Computed values

We ran r²SCAN+rVV10 on the etch step *InCl2 + Cl2(g) → *InCl2-Cl + Cl (on 1 As) (Cl2 splitting its Cl-Cl bond; once the site has reacted with 2 Cl2) on InAs (110) surface, no adsorbates (1.57 nm² cell) (remark: not checked against measurements; other bonds change too; the product isn't quite the equation's) and found that its reaction energy from the separated reactants to the product is -1.98 eV.